Calculations on the reaction Cu(P(CH3)3)(acac)* → Cu(CH3C(O)CHC(CH2)O)(P(CH3)3)* + H* on Al-terminated θ-CuAl2(001) precovered with 16.4 H per nm² (1.83 nm² cell, acac: acetylacetonate) with rev-vdW-DF2 (remark: this method missed its lab check on clean surfaces' barriers; the surface itself rearranges; a bond is so stretched that an adsorbate may be little more than its pieces; the layer rearranges into a higher form than its reference, and a lower one may exist; an adsorbed state may be short-lived; it may split as it lands; may include a further rebuilding of the surface; a lower path, on which other bonds change too, may exist) yield a forward activation barrier from the adsorbed reactant of 1.93 eV.

With r²SCAN on r²SCAN+rVV10 geometries, we obtain for an F atom (bonded to C, and to Hf of the surface) of intact adsorbed CF2 on amorphous HfO2 with 6.7 OH per nm² (coverage 0.84 per nm²) (remark: one small patch, and a learned potential made the glass; partly dissociated, with a bond stretched by over 18%; at best metastable, as a reacted form is lower; a bond of the surface opens) a ground-state Bader charge of F of -0.65 e, a Q_Bader of F (final state, incl. core-hole charge) of 0.02 e and a Bader electrons gained by the adsorbate upon core-hole creation (overestimates the charge transfer) of 0.30.